the gas-phase ion-pair formation e⁻ + NHtBu → (CH3)2CNH⁺ + CH3⁻ + e⁻, parent molecule: tert-butylaminyl radical | ωB97M-V//ωB97X-D3(BJ) (remark: not checked against measurements) | thermochemical threshold energy at 0 K 9.56 eV